{"formula": "LaGd₂Mg₃CdIn₂", "sg": "#38", "xc": "r²SCAN", "net moment [μB/atom]": 0.00}
{"formula": "BaRu₃O₁₂", "sg": "#161", "xc": "r²SCAN", "log moment slope with log volume": 0.05, "hydrostatic bulk modulus [GPa]": 10.9}